DFT results

crystal  space group  case  functional  result  observed
α-anhydrous magnesium chloride  R-3m  two-dimensional structure, layer count 2  hybrid DFT (HSE06)  computed min. direct gap 7.427 eV  bulk MgCl2 (R-3m): band gap = 9.2 eV
CuGaSSe  Cc  (010) surface, 11.5 Å film  DFT-PBEsol  IP 5.26 eV  -